Calculated properties

According to an optimally tuned hybrid (PBE-based), chalcopyrite cadmium silicon phosphide has a tuned short-range Hartree–Fock exchange fraction of 22.6 % and a Wannier function spread (tuning orbital) of 3.12 Å². At the an optimally tuned hybrid (PBE-based) level, Tl2Si2O5 in Pbcn shows a tuned short-range Hartree–Fock exchange fraction of 52.3 % and a Wannier function spread (tuning orbital) of 2.02 Å². At the an optimally tuned hybrid (PBE-based) level, Li3PbBi3ZnCl16 in P2 shows a tuned short-range Hartree–Fock exchange fraction of 41.2 % and a Wannier function spread (tuning orbital) of 1.38 Å². According to an optimally tuned hybrid (PBE-based), orthorhombic BeLi₁₆Cl₁₈ in C222, no. 21 has a tuned short-range Hartree–Fock exchange fraction of 50.8 % and a Wannier function spread (tuning orbital) of 1.29 Å².